With DFT (PBEsol), we obtain for S substituting for Se in Mg3HgSe4 in P-43m (1 in 16) a calculated largest E_g near the Fermi energy of 1.349 eV and a calculated E_gap (HOMO-LUMO) of 1.349 eV.
Calculations on a neutral Si vacancy (9-fold site) in TaReSi in P31m (27-atom cell) with vdW-DF3-opt2 yield an electronic density of states near the Fermi level (within about 0.4 eV) of 0.442 states/eV per atom.
With MS-PBEl, we obtain for the (110) surface of LaYAgAl in F-43m (10.4 Å film) a workfunction of 3.0 eV.
Calculations on a neutral zinc vacancy in tetragonal Cu₂ZnAlSe₄ in I4̄2m, #121 (calculated in a cell of 32 atoms) with HISS yield an electronic density of states near the Fermi level (within about 0.4 eV) of 0.459 states/eV per atom.
Calculations on monoclinic EuSeS in Cm, #8 with PET-OMat-S (machine-learned potential) yield a speed of sound (shear waves, polycrystal) of 1.780 km/s and a θ_D^el of 198.0 K.
Calculations on an orthorhombic Hg₃SSe₂(1 0 0) slab in Cmc2₁, #36 (19.2 Å slab) with DFT (PBEsol) yield an electron affinity (EA) of 5.1 eV.
With DFT (r2SCAN), we obtain for a neutral cadmium vacancy in orthorhombic CsMg₃CdAs₃ in Pmm2, #25 (calculated in a cell of 32 atoms) an avg. 1NN radial relaxation around the defect (+ outward, − inward) of -0.071 angstrom and a largest host-atom relaxation distance of 0.136 angstrom.
With r²SCAN+D3(BJ)+SOC, we obtain for a tetragonal LaAg₂Si₂(1 0 0) slab in I4/mmm, #139 (4.3 Å slab) a workfunction of 3.7 eV.
Calculations on Ge substituting for Ga in chalcopyrite CuGaTe2 in I-42d (1 in 8) with DFT (r2SCAN) yield a substitution energy of 1.5 eV.
With BEEF-vdW, we obtain for a neutral Sc interstitial in Sc3Pd2NiSn3 in P-62m (27-atom cell, from the pure elements) (remark: doubtful: it includes the strain energy of another functional's geometry) a ΔE_f of 3.7 eV.
Calculations on a neutral native calcium interstitial in cubic Ca₆InO₈ in Fm3̄m, #225 (30-atom supercell, referenced to the pure elements) with PET-MAD-S 1.6 (machine-learned potential) yield a ΔE_f of -8.8 eV.
Calculations on the (11-20) surface of KHBr2 in P63/mmc (12.8 Å film) with DFT (r2SCAN) yield a surface energy of 0.1 J/m^2.
With SCAN+rVV10, we obtain for a trigonal Sr₂NiCu₃Si₂(112̄0) slab in P3m1, #156 (10.2 Å slab) an electronic density of states near the Fermi level (within about 0.2 eV) of 0.447 states/eV per atom.
Calculations on trigonal InAl₃N₂P₂ in P3m1, #156 with DFT (PBEsol) yield an elastic stiffness constant C33 of 237.4 GPa, an elastic stiffness constant C44 of 39.96 GPa, a Poisson's ratio ν_H in the Hill approximation of 0.311, an estimated Vickers hardness (empirical correlation) of 6.944 GPa, a polycrystalline longitudinal elastic wave velocity v_l of 6.729 km/s and a speed of sound (shear waves, polycrystal) of 3.524 km/s.
Calculations on hexagonal YPdAs in P6₃mc, #186 with SevenNet-0 (machine-learned potential) yield a lowest optical phonon frequency at Γ (imaginary shown as negative) of 59.82 1/cm.
Calculations on neutral selenium on the sulfur site (site 2 of 6) in monoclinic Mo₃VS₆Se₂ in Pm, #6 (calculated in a cell of 24 atoms) with r²SCAN+D3(BJ) yield an avg. 1NN radial relaxation around the defect (+ outward, − inward) of 0.024 angstrom and a largest host-atom relaxation distance of 0.038 angstrom.
Calculations on the (110) surface of NiGaO3 in R-3 (8.0 Å film) with DFT (PBEsol) yield a total magnetic moment per atom of 0.2 μB/atom.
Calculations on the (010) surface of SiGe in Cm (7.9 Å film, hydrogen-capped) with DFT (r2SCAN) yield a valence band maximum below the vacuum level of 4.7 eV.
Calculations on tetragonal CaMnFeSi₂ in I4̄m2, #119 with hybrid DFT (HSE06) (remark: doubtful: the cell isn't fully relaxed) yield a bulk modulus of 73 GPa.
With hybrid DFT (HSE06), we obtain for the neutral boron interstitial in orthorhombic Sn₄As₃S in Cmmm, #65 (calculated in a cell of 32 atoms) an electronic density of states near the Fermi level (within about 0.4 eV) of 0.319 states/eV per atom.
With r²SCAN-L, we obtain for orthorhombic Ir₂Te₃ in Pbcn, #60 (remark: doubtful: it includes the strain energy of another functional's geometry) a formation energy from the elements of -0.2 eV/atom.
Calculations on a two-dimensional (2D) nanosheet of orthorhombic ScInS₃ in Cmc2₁, #36 (number of layers: 2) with HISS yield a calculated energy band gap of 3.5 eV.
Calculations on rhombohedral Sr₄HgPb₂ in R3̄m, #166 with DFT (PBEsol) yield a bulk modulus of 28 GPa.
With DFT (PBEsol), we obtain for a copper dopant on a palladium site (next to 8 Pd and 4 Sc) in tetragonal ScHfPd₆ in P4/mmm, #123 (1 in every 24 substituted) (remark: doubtful) a substitution energy of 0.5 eV.